crystal, space group, functional, result, measured
γ-Ti3O5, C2/c, HSE06 hybrid DFT, smallest eigenvalue of the electron effective-mass tensor 1.2 m₀; electron effective mass along the heaviest direction 6.6 m₀; density-of-states mass of conduction electrons 1.7 m₀; N_C (300 K) 5.6e+19 cm⁻³; hole effective mass 1.3 m₀; hole effective mass along the lightest direction 0.77 m₀, -
Ge5Te4Se, I4/mmm, HSE06+SOC, smallest eigenvalue of the electron effective-mass tensor 0.084 m₀; electron effective mass along the heaviest direction 0.22 m₀; density-of-states mass of conduction electrons 0.48 m₀; N_C (300 K) 8.5e+18 cm⁻³; hole effective mass 0.034 m₀; hole effective mass along the lightest direction 0.032 m₀, -
ScIrO4, P21/c, HSE06 hybrid DFT, smallest eigenvalue of the electron effective-mass tensor 1.9 m₀; electron effective mass along the heaviest direction 11 m₀; density-of-states mass of conduction electrons 3.9 m₀; N_C (300 K) 1.9e+20 cm⁻³; hole effective mass 4.2 m₀; hole effective mass along the lightest direction 2.9 m₀, -
monoclinic Ca₃RuO₆, "P2₁/c, no. 14", HSE06 hybrid DFT, smallest eigenvalue of the electron effective-mass tensor 1.4 m₀; electron effective mass along the heaviest direction 7.4 m₀; density-of-states mass of conduction electrons 1.3 m₀; N_C (300 K) 3.8e+19 cm⁻³; hole effective mass 4.0 m₀; hole effective mass along the lightest direction 2.0 m₀, -
CaIr2O6, P-31m, HSE06 hybrid DFT, smallest eigenvalue of the electron effective-mass tensor 8.3 m₀; electron effective mass along the heaviest direction 10 m₀; density-of-states mass of conduction electrons 12 m₀; N_C (300 K) 1e+21 cm⁻³; hole effective mass 3.7 m₀; hole effective mass along the lightest direction 3.1 m₀, -
BiSb3Te6, R-3m, HSE06+SOC, smallest eigenvalue of the electron effective-mass tensor 0.095 m₀; electron effective mass along the heaviest direction 0.97 m₀; density-of-states mass of conduction electrons 0.25 m₀; N_C (300 K) 3.1e+18 cm⁻³; hole effective mass 0.16 m₀; hole effective mass along the lightest direction 0.12 m₀, -
tetragonal BaYMn₂O₅, "P4/nmm, no. 129", HSE06 hybrid DFT, smallest eigenvalue of the electron effective-mass tensor 0.42 m₀; electron effective mass along the heaviest direction 31 m₀; density-of-states mass of conduction electrons 1.3 m₀; N_C (300 K) 3.6e+19 cm⁻³; hole effective mass 0.64 m₀; hole effective mass along the lightest direction 0.42 m₀, -
monoclinic Cd₂Sn₂Sb₃P, "C2, no. 5", HSE06+SOC, smallest eigenvalue of the electron effective-mass tensor 0.032 m₀; electron effective mass along the heaviest direction 0.042 m₀; density-of-states mass of conduction electrons 0.029 m₀; N_C (300 K) 1.2e+17 cm⁻³; hole effective mass 0.27 m₀; hole effective mass along the lightest direction 0.15 m₀, -
hexagonal BaCuAs, "P6₃/mmc, no. 194", HSE06+SOC, smallest eigenvalue of the electron effective-mass tensor 0.36 m₀; electron effective mass along the heaviest direction 0.51 m₀; density-of-states mass of conduction electrons 0.85 m₀; N_C (300 K) 2e+19 cm⁻³; hole effective mass 0.21 m₀; hole effective mass along the lightest direction 0.16 m₀, -
Ag2CuSbS4, I-42m, HSE06+SOC, smallest eigenvalue of the electron effective-mass tensor 0.15 m₀; electron effective mass along the heaviest direction 0.22 m₀; density-of-states mass of conduction electrons 0.16 m₀; N_C (300 K) 1.5e+18 cm⁻³; hole effective mass 0.65 m₀; hole effective mass along the lightest direction 0.64 m₀, -
Al6C3N2, R-3m, HSE06+SOC, smallest eigenvalue of the electron effective-mass tensor 0.29 m₀; density-of-states mass of conduction electrons 2.0 m₀; N_C (300 K) 7.1e+19 cm⁻³; hole effective mass 2.0 m₀; hole effective mass along the lightest direction 1.3 m₀; hole DOS effective mass 3.9 m₀, -
tetragonal La₅Cu₅O₁₃, "P4/m, no. 83", HSE06 hybrid DFT, smallest eigenvalue of the electron effective-mass tensor 1.0 m₀; electron effective mass along the heaviest direction 1.3 m₀; density-of-states mass of conduction electrons 1.0 m₀; N_C (300 K) 2.6e+19 cm⁻³; hole effective mass 1.4 m₀; hole effective mass along the lightest direction 0.88 m₀, -
3R-TaSe₂, "R3m, no. 160", HSE06 hybrid DFT, smallest eigenvalue of the electron effective-mass tensor 1.4 m₀; electron effective mass along the heaviest direction 8.3 m₀; density-of-states mass of conduction electrons 3.6 m₀; N_C (300 K) 1.7e+20 cm⁻³; hole effective mass 1.2 m₀; hole effective mass along the lightest direction 0.90 m₀, -
monoclinic Cu₂HgGeSe₃S, "Cm, no. 8", HSE06+SOC, smallest eigenvalue of the electron effective-mass tensor 0.091 m₀; electron effective mass along the heaviest direction 0.11 m₀; density-of-states mass of conduction electrons 0.089 m₀; N_C (300 K) 6.6e+17 cm⁻³; hole effective mass 0.55 m₀; hole effective mass along the lightest direction 0.30 m₀, -
NiTi2S4, C2/m, HSE06 hybrid DFT, smallest eigenvalue of the electron effective-mass tensor 0.62 m₀; electron effective mass along the heaviest direction 2.9 m₀; density-of-states mass of conduction electrons 1.2 m₀; N_C (300 K) 3.4e+19 cm⁻³; hole effective mass 0.94 m₀; hole effective mass along the lightest direction 0.73 m₀, -
monoclinic Bi₄FeS₇, "C2/m, no. 12", HSE06 hybrid DFT, smallest eigenvalue of the electron effective-mass tensor 0.13 m₀; electron effective mass along the heaviest direction 1.6 m₀; density-of-states mass of conduction electrons 0.33 m₀; N_C (300 K) 4.9e+18 cm⁻³; hole effective mass 1.1 m₀; hole effective mass along the lightest direction 0.77 m₀, -
Cu2GeTeSe2, Imm2, HSE06+SOC, smallest eigenvalue of the electron effective-mass tensor 0.17 m₀; electron effective mass along the heaviest direction 0.40 m₀; density-of-states mass of conduction electrons 0.46 m₀; N_C (300 K) 7.8e+18 cm⁻³; hole effective mass 0.36 m₀; hole effective mass along the lightest direction 0.19 m₀, -
LaBiOSe2, P4/nmm, HSE06+SOC, smallest eigenvalue of the electron effective-mass tensor 0.092 m₀; density-of-states mass of conduction electrons 0.88 m₀; N_C (300 K) 2.1e+19 cm⁻³; hole effective mass 0.25 m₀; hole effective mass along the lightest direction 0.17 m₀; hole DOS effective mass 1.5 m₀, -
triclinic BiPd₂O₄, "P1̄, no. 2", HSE06+SOC, smallest eigenvalue of the electron effective-mass tensor 0.59 m₀; electron effective mass along the heaviest direction 7.0 m₀; density-of-states mass of conduction electrons 2.9 m₀; N_C (300 K) 1.2e+20 cm⁻³; hole effective mass 0.99 m₀; hole effective mass along the lightest direction 0.35 m₀, -
tetragonal InSe, "I4/mmm, no. 139", HSE06+SOC, smallest eigenvalue of the electron effective-mass tensor 0.086 m₀; electron effective mass along the heaviest direction 0.87 m₀; density-of-states mass of conduction electrons 0.69 m₀; N_C (300 K) 1.4e+19 cm⁻³; hole effective mass 0.22 m₀; hole effective mass along the lightest direction 0.17 m₀, "InSe (phase not stated): electron mass = 0.143 m_e; InSe (γ, R3m): hole mass = 0.73 m_e (in the basal plane, photoluminescence)"
monoclinic Ag₂MnO₂(PO₄), "C2/m, no. 12", HSE06 hybrid DFT, smallest eigenvalue of the electron effective-mass tensor 0.94 m₀; density-of-states mass of conduction electrons 3.3 m₀; N_C (300 K) 1.5e+20 cm⁻³; hole effective mass 3.3 m₀; hole effective mass along the lightest direction 1.8 m₀; hole effective mass along the heaviest direction 12 m₀, -
orthorhombic Ba₂AgSi₃, "Fddd, no. 70", HSE06+SOC, smallest eigenvalue of the electron effective-mass tensor 0.52 m₀; electron effective mass along the heaviest direction 1.2 m₀; density-of-states mass of conduction electrons 0.81 m₀; N_C (300 K) 1.8e+19 cm⁻³; hole effective mass 0.95 m₀; hole effective mass along the lightest direction 0.67 m₀, -
monoclinic Cu₂HgGeTeSe₃, "Cm, no. 8", HSE06+SOC, smallest eigenvalue of the electron effective-mass tensor 0.067 m₀; electron effective mass along the heaviest direction 0.077 m₀; density-of-states mass of conduction electrons 0.062 m₀; N_C (300 K) 3.9e+17 cm⁻³; hole effective mass 0.49 m₀; hole effective mass along the lightest direction 0.37 m₀, -
orthorhombic Sr₂GdO₄, "Pbam, no. 55", HSE06 hybrid DFT, smallest eigenvalue of the electron effective-mass tensor 1.4 m₀; electron effective mass along the heaviest direction 5.3 m₀; density-of-states mass of conduction electrons 2.4 m₀; N_C (300 K) 9.1e+19 cm⁻³; hole effective mass 1.4 m₀; hole effective mass along the lightest direction 0.52 m₀, -
orthorhombic PbO₂, "Pnma, no. 62", HSE06+SOC, smallest eigenvalue of the electron effective-mass tensor 0.12 m₀; electron effective mass along the heaviest direction 0.14 m₀; density-of-states mass of conduction electrons 0.13 m₀; N_C (300 K) 1.1e+18 cm⁻³; hole effective mass 3.6 m₀; hole effective mass along the lightest direction 2.3 m₀, -
orthorhombic Ag₂HgSnSe₄, "Pmn2₁, no. 31", HSE06+SOC, smallest eigenvalue of the electron effective-mass tensor 0.071 m₀; electron effective mass along the heaviest direction 0.084 m₀; density-of-states mass of conduction electrons 0.069 m₀; N_C (300 K) 4.6e+17 cm⁻³; hole effective mass 0.44 m₀; hole effective mass along the lightest direction 0.19 m₀, -
tetragonal CuHg₂GaSe₄, "I4̄2m, no. 121", HSE06+SOC, smallest eigenvalue of the electron effective-mass tensor 0.053 m₀; electron effective mass along the heaviest direction 0.072 m₀; density-of-states mass of conduction electrons 0.053 m₀; N_C (300 K) 3e+17 cm⁻³; hole effective mass 0.58 m₀; hole effective mass along the lightest direction 0.51 m₀, -
monoclinic BaPdZrS₃, "P2₁/m, no. 11", HSE06+SOC, smallest eigenvalue of the electron effective-mass tensor 0.31 m₀; electron effective mass along the heaviest direction 1.0 m₀; density-of-states mass of conduction electrons 0.50 m₀; N_C (300 K) 9e+18 cm⁻³; hole effective mass 1.1 m₀; hole effective mass along the lightest direction 0.46 m₀, -
tetragonal CuHg₂GaTe₄, "I4̄2m, no. 121", HSE06+SOC, smallest eigenvalue of the electron effective-mass tensor 0.044 m₀; electron effective mass along the heaviest direction 0.060 m₀; density-of-states mass of conduction electrons 0.042 m₀; N_C (300 K) 2.2e+17 cm⁻³; hole effective mass 0.28 m₀; hole effective mass along the lightest direction 0.24 m₀, -
PdF3, P321, HSE06 hybrid DFT, smallest eigenvalue of the electron effective-mass tensor 0.74 m₀; electron effective mass along the heaviest direction 1.1 m₀; density-of-states mass of conduction electrons 1.7 m₀; N_C (300 K) 5.7e+19 cm⁻³, -
rhombohedral HgInAsSe, "R3m, no. 160", HSE06+SOC, smallest eigenvalue of the electron effective-mass tensor 0.028 m₀; electron effective mass along the heaviest direction 0.036 m₀; density-of-states mass of conduction electrons 0.026 m₀; N_C (300 K) 1e+17 cm⁻³; hole effective mass 0.32 m₀; hole effective mass along the lightest direction 0.24 m₀, -
Ba2Zn2F9, Pnma, HSE06 hybrid DFT, smallest eigenvalue of the electron effective-mass tensor 1.4 m₀; electron effective mass along the heaviest direction 5.5 m₀; density-of-states mass of conduction electrons 1.3 m₀; N_C (300 K) 3.7e+19 cm⁻³; hole effective mass 4.9 m₀; hole effective mass along the lightest direction 2.0 m₀, -